adsorbate-free Ti (0001) facet, C atom (in C5H7O; bonded to 3 H and C; one of 2 alike) of reacted acetylacetone (enol) (split into C5H7O (on Ti), O (on Ti) and H (on Ti)), coverage 0.84 per nm²; RPBE ΔSCF on r2SCAN+rVV10 geometries (remark: its lab check passed, but had no case like this; other products may be lower); C 1s binding energy (referenced to the Fermi level, calibrated to one measured line) 284.82 eV
α-cristobalite SiO2(101) with 4.9 single silanols per nm², C atom (in C8H19MoN2S; bonded to 3 H and C; one of 6 alike) of the adsorbed product of the step O-Mo(NtBu)2(NMe2)* + H2S → O-Mo(NtBu)2(SH)* + HNMe2 (earlier: Mo(NtBu)2(NMe2)2 binds at O-H and loses NMe2 as HNMe2), coverage 0.61 per nm²; PBEsol ΔSCF on r2SCAN+rVV10 geometries (remark: its lab check passed, but had no case like this; the product may have lower forms); C 1s core ionization energy (relative to the vacuum level of the surface with no adsorbate, calibrated using one experimental peak) 290.04 eV
clean AlN(10-10) surface, C atom (in CH3; bonded to 3 H, and to Al of the surface) of reacted AlMe2(OiPr) (split into C4H10AlO (on Al and N) and CH3 (on Al)), coverage 0.59 per nm²; HSE06 ΔSCF on r2SCAN+rVV10 geometries (remark: its lab check passed, but had no case like this; other products may be lower); C 1s core ionization energy (relative to the vacuum level of the surface with no adsorbate, calibrated using one experimental peak) 287.69 eV
a-Si3N4 with 4.3 NH2/nm² and 4.3 NH/nm², C atom (in a molecule with no bond to the surface; bonded to 3 H and N; one of 4 alike) of intact adsorbed SiMe2(NMe2)2, coverage 0.86 per nm²; HSE06 ΔSCF on r2SCAN+rVV10 geometries (remark: its lab check passed, but had no case like this; one small patch, and a learned potential made the glass; the surface is metastable, as it has a lower form); C 1s core ionization energy (relative to the vacuum level of the surface with no adsorbate, calibrated using one experimental peak) 290.06 eV
chlorinated rutile TiO2(110), with 2.6 terminal Cl and 2.6 bridging Cl per nm², C atom (bonded to 3 H and O) of intact adsorbed MeOH, coverage 0.87 per nm²; PBEsol ΔSCF on r2SCAN+rVV10 geometries (remark: its lab check passed, but had no case like this); C 1s core ionization energy (relative to the vacuum level of the surface with no adsorbate, calibrated using one experimental peak) 292.41 eV
clean β-Ga2O3(010) slab, C atom (in CH3; bonded to 3 H, and to Ga of the surface) of reacted AlMe2Cl (split into CH3AlCl (on Ga and O) and CH3 (on Ga)), coverage 0.73 per nm²; PBEsol ΔSCF on r2SCAN+rVV10 geometries (remark: its lab check passed, but had no case like this; the surface is metastable, as it has a lower form; other products may be lower); C 1s core ionization energy (relative to the vacuum level of the surface with no adsorbate, calibrated using one experimental peak) 289.21 eV
adsorbate-free Mo (110) facet, C atom (bonded to 3 H and C; one of 2 alike) of intact adsorbed Hf(MeCp)2Me(OMe), coverage 0.65 per nm²; RPBE ΔSCF on r2SCAN+rVV10 geometries (remark: its lab check passed, but had no case like this; partly dissociated, with a bond stretched by over 18%; at best metastable, as a reacted form is lower); C 1s binding energy (referenced to the Fermi level, calibrated to one measured line) 285.06 eV
GaN(0001), with OH on three in four of the top Ga atoms and H2O on the rest, C atom (in C5HF6O2, which has no bond to the surface; bonded to H and 2 C) of reacted hexafluoroacetylacetone (enol) (split into C5HF6O2 (with no bond to the surface) and H (on O)), coverage 0.95 per nm²; r2SCAN ΔSCF on r2SCAN+rVV10 geometries (remark: its lab check passed, but had no case like this; the slab has an unscreened polarization field; the surface is metastable, as it has a lower form; the slab's own field lowers the top's lines by roughly 0.2 eV against the substrate's; other products may be lower); C 1s core ionization energy (relative to the vacuum level of the surface with no adsorbate, calibrated using one experimental peak) 289.45 eV
adsorbate-free Co (0001) facet, C atom (bonded to 2 O and C) of intact adsorbed EtCOOH, coverage 1.19 per nm²; PBEsol ΔSCF on r2SCAN+rVV10 geometries (remark: its lab check passed, but had no case like this); C 1s binding energy (referenced to the Fermi level, calibrated to one measured line) 287.45 eV
ZnO(0001) (wurtzite, hydroxylated, 5.6 bridging OH/nm²), C atom (in C4H10AlO; bonded to 3 H and C; one of 2 alike) of the adsorbed product of the step O-H* + AlMe2(OiPr) → O-AlMe(OiPr)* + CH4, coverage 0.92 per nm²; PBEsol ΔSCF on r2SCAN+rVV10 geometries (remark: its lab check passed, but had no case like this; the slab has an unscreened polarization field; the slab's own field lowers the top's lines by roughly 0.2 eV against the substrate's; the product may have lower forms); C 1s core ionization energy (relative to the vacuum level of the surface with no adsorbate, calibrated using one experimental peak) 288.29 eV
amorphous Ta2O5 with 4.7 OH per nm², C atom (in C3H7AlO; bonded to H, O and 2 C) of the adsorbed product of the step O-H* + O-AlMe(OiPr)* → (O)2Al(OiPr)* + CH4 (earlier: AlMe2(OiPr) monomer binds at O-H and loses Me as CH4), coverage 0.79 per nm²; PBEsol ΔSCF on r2SCAN+rVV10 geometries (remark: its lab check passed, but had no case like this; one small patch, and a learned potential made the glass; the surface is metastable, as it has a lower form; the product may have lower forms); C 1s core ionization energy (relative to the vacuum level of the surface with no adsorbate, calibrated using one experimental peak) 291.13 eV
clean Cu2O(111) surface, C atom (in C11H19O2; bonded to O and 2 C; one of 2 alike) of reacted 2,2,6,6-tetramethyl-3,5-heptanedione (enol) (split into C11H19O2 (on Cu) and H (on O)), coverage 0.81 per nm²; HSE06 ΔSCF on r2SCAN+rVV10 geometries (remark: its lab check passed, but had no case like this; another termination may be more stable; the surface is metastable, as it has a lower form; includes a rearrangement of the slab; other products may be lower; less sure, as electrons probably drifted into a level that the hole pulls down); C 1s core ionization energy (relative to the vacuum level of the surface with no adsorbate, calibrated using one experimental peak) 291.90 eV
adsorbate-free Ru (0001) facet, C atom (bonded to 3 H and Zn; one of 2 alike) of intact adsorbed ZnMe2, coverage 0.99 per nm²; RPBE ΔSCF on r2SCAN+rVV10 geometries (remark: its lab check passed, but had no case like this; at best metastable, as a reacted form is lower); C 1s binding energy (referenced to the Fermi level, calibrated to one measured line) 283.29 eV
monoclinic HfO2 with a fluorinated (001) face carrying bridging fluorine at an areal density of 7.6 nm⁻², C atom (bonded to 2 H and C, and to Hf of the surface) of intact adsorbed C2H4, coverage 0.95 per nm²; r2SCAN ΔSCF on r2SCAN+rVV10 geometries (remark: its lab check passed, but had no case like this; one of several forms of this termination; the surface is metastable, as it has a lower form); C 1s core ionization energy (relative to the vacuum level of the surface with no adsorbate, calibrated using one experimental peak) 290.56 eV
adsorbate-free Pt (111) facet, C atom (in CH3Al; bonded to 3 H and Al) of reacted AlMe3 (split into CH3Al (on Pt) and 2 × CH3 (on Pt)), coverage 0.94 per nm²; r2SCAN ΔSCF on r2SCAN+rVV10 geometries (remark: its lab check passed, but had no case like this; other products may be lower); C 1s binding energy (referenced to the Fermi level, calibrated to one measured line) 283.24 eV
hydroxylated α-Al2O3(0001) surface with 15.3 bridging OH groups per nm², C atom (in a molecule with no bond to the surface; bonded to 4 C; C-C 1.53 to 1.54 Å) of intact adsorbed 2,2,6,6-tetramethyl-3,5-heptanedione (enol), coverage 0.73 per nm²; PBEsol ΔSCF on r2SCAN+rVV10 geometries (remark: its lab check passed, but had no case like this); C 1s core ionization energy (relative to the vacuum level of the surface with no adsorbate, calibrated using one experimental peak) 290.31 eV
adsorbate-free Cu (100) facet, C atom (bonded to 2 C and N, and to Cu of the surface) of intact adsorbed aniline, coverage 0.99 per nm²; PBEsol ΔSCF on r2SCAN+rVV10 geometries (remark: its lab check passed, but had no case like this); C 1s binding energy (referenced to the Fermi level, calibrated to one measured line) 285.85 eV
OH-terminated m-ZrO2(-111) (4.5 bridging OH nm⁻²), C atom (bonded to H, 2 C and Hf; C-C 1.46 Å, C-Hf 2.42 Å) of intact adsorbed HfCp2Cl2, coverage 0.75 per nm²; PBEsol ΔSCF on r2SCAN+rVV10 geometries (remark: its lab check passed, but had no case like this; partly dissociated, with a bond stretched by over 18%; at best metastable, as a reacted form is lower; a bond of the surface opens); C 1s core ionization energy (relative to the vacuum level of the surface with no adsorbate, calibrated using one experimental peak) 288.25 eV
OH/H-terminated Si(100)-(2×1) (one of each per dimer, all OH on the same side of the dimer row), C atom (in a molecule with no bond to the surface; bonded to 2 H, O and C) of intact adsorbed SiMe3(OEt), coverage 0.85 per nm²; PBEsol ΔSCF on r2SCAN+rVV10 geometries (remark: its lab check passed, but had no case like this; the surface is metastable, as it has a lower form); C 1s core ionization energy (relative to the vacuum level of the surface with no adsorbate, calibrated using one experimental peak) 291.71 eV
SH/H-terminated Ge(100)-(2×1) (one of each per dimer, all SH on the same side of the dimer row), C atom (in C6H18HfN3; bonded to 3 H and N; one of 6 alike) of the adsorbed product of the step S-H* + Hf(NMe2)4 → S-Hf(NMe2)3* + HNMe2, coverage 0.78 per nm²; HSE06 ΔSCF on r2SCAN+rVV10 geometries (remark: its lab check passed, but had no case like this; the product may have lower forms); C 1s core ionization energy (relative to the vacuum level of the surface with no adsorbate, calibrated using one experimental peak) 290.85 eV
distorted form of the adsorbate-free c-TaN(100) surface, C atom (bonded to N and 3 C; one of 2 alike) of intact adsorbed SiH2(NHtBu)2, coverage 0.65 per nm²; r2SCAN ΔSCF on r2SCAN+rVV10 geometries (remark: its lab check passed, but had no case like this; the thin slab distorts; the surface is metastable, as it has a lower form; the slab is probably too thin, so it may be 0.4 eV off; the hole is probably overscreened in this small cell); C 1s binding energy (referenced to the Fermi level, calibrated to one measured line) 287.63 eV
adsorbate-free Ta (110) facet, C atom (in CO; bonded to O, and to 4 Ta of the surface) of the adsorbed product of the step W(CO)5* → W(CO)4* + CO* (earlier: W(CO)6 dissociates at its bond to CO), coverage 0.81 per nm²; r2SCAN ΔSCF on r2SCAN+rVV10 geometries (remark: its lab check passed, but had no case like this; the product may have lower forms); C 1s binding energy (referenced to the Fermi level, calibrated to one measured line) 284.05 eV
(100) surface of Si0.5Ge0.5 with each dimer capped by OH at silicon and H at germanium, the groups alternating sides along the row, C atom (in C4H10Al; bonded to 2 H, C and Al; one of 2 alike) of reacted AlEt3 (split into C4H11AlO (with OH from the slab, with no bond to the surface) and C2H5 (on Si)), coverage 0.82 per nm²; r2SCAN ΔSCF on r2SCAN+rVV10 geometries (remark: its lab check passed, but had no case like this; one random arrangement of the alloy; other products may be lower); C 1s core ionization energy (relative to the vacuum level of the surface with no adsorbate, calibrated using one experimental peak) 288.56 eV
bare NiSi(010), in the setting Pnma, whose b is the shortest axis, C atom (bonded to 3 H and Al) of intact adsorbed AlMe2(OiPr), coverage 0.44 per nm²; PBEsol ΔSCF on r2SCAN+rVV10 geometries (remark: its lab check passed, but had no case like this; the thin slab distorts; the surface is metastable, as it has a lower form; at best metastable, as a reacted form is lower); C 1s binding energy (referenced to the Fermi level, calibrated to one measured line) 283.52 eV
TiN(111), with a full layer of NH in the places of the next N, C atom (in C7H13N2Ti; bonded to 3 H and N; one of 2 alike) of the adsorbed product of the step N-Ti(C5H5)(NMe2)2* + NH3 → N-Ti(C5H5)(NH2)(NMe2)* + HNMe2 (earlier: TiCp(NMe2)3 binds at N-H and loses NMe2 as HNMe2), coverage 1.08 per nm²; RPBE ΔSCF on r2SCAN+rVV10 geometries (remark: its lab check passed, but had no case like this; an idealized termination; the product may have lower forms; the hole is probably overscreened in this small cell); C 1s binding energy (referenced to the Fermi level, calibrated to one measured line) 286.36 eV
bare W(110), C atom (bonded to 3 H and Al, and to W of the surface; one of 3 alike) of intact adsorbed AlMe3, coverage 0.88 per nm²; RPBE ΔSCF on r2SCAN+rVV10 geometries (remark: its lab check passed, but had no case like this; at best metastable, as a reacted form is lower); C 1s binding energy (referenced to the Fermi level, calibrated to one measured line) 283.44 eV
bare Pd(111), C atom (in C6H5CoO; bonded to O and Co, and to Pd of the surface) of the adsorbed product of the step CoCp(CO)2 → Co(C5H5)(CO)* + CO*, coverage 0.95 per nm²; r2SCAN ΔSCF on r2SCAN+rVV10 geometries (remark: its lab check passed, but had no case like this; may be in another magnetic state; the product may have lower forms); C 1s binding energy (referenced to the Fermi level, calibrated to one measured line) 285.63 eV